DFT results

compound & system & theory & remark & stable charge across the gap of amorphous InGa3Zn2O8 [e] \\
\hline
regular O atom (as a self-trapping site) near the interface of amorphous Al2O3 on amorphous InGa3Zn2O8 & 5.8 Å from interface 1 in a-InGa$_{3}$Zn$_{2}$O$_{8}$, coordinated by 1 Ga and 2 In & HISS & one site in one model; shallow levels aren't counted & 0.00 \\